First-principles data

Task: estimate the HSE06 with spin-orbit coupling result for RbNa₂Bi in Pmmn.
Answer: inversion energy by HSE06 (negative if inverted) -0.14 eV